First-principles data

formula, symmetry, case, functional, remark, Fermi contact hyperfine constant of ⁷⁵As [MHz], ⁷⁵As dipolar hyperfine coupling A_dip (A∥ = A_iso + 2A_dip) [MHz]
zinc-blende GaAs, F-43m, "Zn on Ga's site next to a vacancy of As, charge -1, spin 1/2, about Cs symmetry, nucleus: As with 4 Ga at 2.44 to 2.49 Å, 2.49 Å from the atom with the most spin, mean of 2 alike", HSE06, this charge is never the stable one; the isotropic part lacks core polarization; in a test radical the isotropic part was over 25% off the all-electron value, 127, 17.2